Formula, Symmetry, System, Functional, Zero phonon line (electron capture at charge -1) [eV], Relaxation energy (electron capture at charge -1) [eV], Mean phonon energy (electron capture at charge -1) [meV], Classical barrier to nonradiative capture (electron capture at charge -1) [eV], Emission peak if radiative (electron capture at charge -1) [eV], Emission width at 300 K (electron capture at charge -1) [eV]
Ba3SrSb2O9, P-1, "Sr vacancy, site 1b at 0 0 0.5", r²SCAN with HSE06 band edges, 3.75, 1.48, 50, 0.87, 2.27, 0.74